First-principles data

At the HSE06 with spin–orbit coupling level, valence-band holes in HfGeTe4 in Cmc2_1 shows a max. power factor/τ (T = 300 K) of 3.7 ×10¹⁰ W/(m K² s), a max. power factor/τ (T = 600 K) of 10 ×10¹⁰ W/(m K² s) and a max. power factor/τ (T = 900 K) of 18 ×10¹⁰ W/(m K² s). According to HSE06 with spin–orbit coupling, electrons in the conduction band of ordered SrHf0.75Zr0.25O3 in P-1 has a maximum S²σ/τ at 300 K for abs(S) ≥ 100 μV/K of 8.8 ×10¹⁰ W/(m K² s). At the HSE06 with spin–orbit coupling level, electrons in the conduction band of HfNiSi in Pnma shows a max. power factor/τ (T = 300 K) of 11 ×10¹⁰ W/(m K² s), a max. power factor/τ (T = 600 K) of 30 ×10¹⁰ W/(m K² s) and a max. power factor/τ (T = 900 K) of 43 ×10¹⁰ W/(m K² s). According to r2SCAN with spin–orbit coupling, electrons in SrSnSiO5 in C2/c has a max. power factor/τ (T = 300 K) of 2.7 ×10¹⁰ W/(m K² s), a max. power factor/τ (T = 600 K) of 7.5 ×10¹⁰ W/(m K² s) and a max. power factor/τ (T = 900 K) of 13 ×10¹⁰ W/(m K² s). At the r2SCAN with spin–orbit coupling level, electrons in Ti3Ni4Sb4 in I-42m (remark: The undoped crystal's own electrons and holes change the coefficient by 10 μV/K or more up to 10¹⁸ per cm³ at 600 K and up to 10¹⁹ at 900 K, and the second set's often at heavier doping and lower temperature too. Those values hang on the gap, and on giving electrons and holes the same relaxation time. HSE06 gives these bands a gap of 0.81 eV) shows a max. power factor/τ (T = 300 K) of 11 ×10¹⁰ W/(m K² s), a max. power factor/τ (T = 600 K) of 34 ×10¹⁰ W/(m K² s) and a max. power factor/τ (T = 900 K) of 55 ×10¹⁰ W/(m K² s). According to HSE06 with spin–orbit coupling, valence-band holes in Hf2(CN2)N2 in P-3m1 has a max. power factor/τ (T = 300 K) of 13 ×10¹⁰ W/(m K² s), a max. power factor/τ (T = 600 K) of 30 ×10¹⁰ W/(m K² s) and a max. power factor/τ (T = 900 K) of 53 ×10¹⁰ W/(m K² s). At the HSE06 with spin–orbit coupling level, electrons in the conduction band of ordered Ga0.5Al0.5O in R-3m shows a max. power factor/τ (T = 300 K) of 30 ×10¹⁰ W/(m K² s), a max. power factor/τ (T = 600 K) of 75 ×10¹⁰ W/(m K² s) and a max. power factor/τ (T = 900 K) of 140 ×10¹⁰ W/(m K² s). According to HSE06 with spin–orbit coupling, electrons in the conduction band of CuGaSiSe4 in I-4 has a maximum S²σ/τ at 300 K for abs(S) ≥ 100 μV/K of 2.2 ×10¹⁰ W/(m K² s) and a maximum S²σ/τ at 600 K for abs(S) ≥ 100 μV/K of 20 ×10¹⁰ W/(m K² s). At the r2SCAN with spin–orbit coupling level, valence-band holes in HgGeS in Pmmn (remark: The undoped crystal's own electrons and holes change the coefficient by 10 μV/K or more up to 10²⁰ per cm³ at 300 K, up to 10²⁰ at 600 K and up to 10²⁰ at 900 K, and the second set's often at heavier doping and lower temperature too. Those values, of which some even have their sign reversed, hang on the overlap, and on giving electrons and holes the same relaxation time. r2SCAN can close a real gap. HSE06 gives these bands no gap) shows a max. power factor/τ (T = 300 K) of 4.0 ×10¹⁰ W/(m K² s), a max. power factor/τ (T = 600 K) of 12 ×10¹⁰ W/(m K² s) and a max. power factor/τ (T = 900 K) of 18 ×10¹⁰ W/(m K² s). At the HSE06 with spin–orbit coupling level, electrons in the conduction band of Lu2MoO6 in C2/c (remark: The electrons are so heavy that they may hop rather than move in bands, which the calculation assumes) shows a max. power factor/τ (T = 300 K) of 3.2 ×10¹⁰ W/(m K² s), a max. power factor/τ (T = 600 K) of 3.1 ×10¹⁰ W/(m K² s) and a max. power factor/τ (T = 900 K) of 3.1 ×10¹⁰ W/(m K² s). According to r2SCAN with spin–orbit coupling, valence-band holes in Ag3CrO4Cl in P4/nmm (remark: The undoped crystal's own electrons and holes change the coefficient by 10 μV/K or more up to 10¹⁸ per cm³ at 900 K, and the second set's often at heavier doping and lower temperature too. Those values hang on the gap, and on giving electrons and holes the same relaxation time. r2SCAN usually makes a gap too narrow. HSE06 gives these bands a gap of 2.25 eV) has a max. power factor/τ (T = 300 K) of 23 ×10¹⁰ W/(m K² s), a max. power factor/τ (T = 600 K) of 38 ×10¹⁰ W/(m K² s) and a max. power factor/τ (T = 900 K) of 49 ×10¹⁰ W/(m K² s). At the r2SCAN with spin–orbit coupling level, holes in WMoO6 in R3m shows a max. power factor/τ (T = 300 K) of 41 ×10¹⁰ W/(m K² s), a max. power factor/τ (T = 600 K) of 76 ×10¹⁰ W/(m K² s) and a max. power factor/τ (T = 900 K) of 98 ×10¹⁰ W/(m K² s). According to r2SCAN with spin–orbit coupling, electrons in the conduction band of TiGeTe4 in Cmc2_1 (remark: The undoped crystal's own electrons and holes change the coefficient by 10 μV/K or more up to 10¹⁸ per cm³ at 300 K, up to 10¹⁹ at 600 K and up to 10²⁰ at 900 K, and the second set's often at heavier doping and lower temperature too. Those values, of which some even have their sign reversed, hang on the gap, and on giving electrons and holes the same relaxation time. r2SCAN usually makes a gap too narrow. HSE06 gives these bands a gap of 0.61 eV) has a max. power factor/τ (T = 300 K) of 8.1 ×10¹⁰ W/(m K² s), a max. power factor/τ (T = 600 K) of 15 ×10¹⁰ W/(m K² s) and a max. power factor/τ (T = 900 K) of 18 ×10¹⁰ W/(m K² s). According to r2SCAN with spin–orbit coupling, electrons in the conduction band of BaAlH5 in Pna2_1 has a max. power factor/τ (T = 300 K) of 26 ×10¹⁰ W/(m K² s), a max. power factor/τ (T = 600 K) of 51 ×10¹⁰ W/(m K² s) and a max. power factor/τ (T = 900 K) of 63 ×10¹⁰ W/(m K² s). According to HSE06 with spin–orbit coupling, electrons in the conduction band of ordered CuGa0.5Al0.5Te2 in I-4 has a max. power factor/τ (T = 300 K) of 6.5 ×10¹⁰ W/(m K² s), a max. power factor/τ (T = 600 K) of 22 ×10¹⁰ W/(m K² s) and a max. power factor/τ (T = 900 K) of 38 ×10¹⁰ W/(m K² s). According to r2SCAN with spin–orbit coupling, electrons in the conduction band of lead tetraborate (PbB4O7) in Pmn2_1 has a max. power factor/τ (T = 300 K) of 3.6 ×10¹⁰ W/(m K² s), a max. power factor/τ (T = 600 K) of 8.5 ×10¹⁰ W/(m K² s) and a max. power factor/τ (T = 900 K) of 12 ×10¹⁰ W/(m K² s).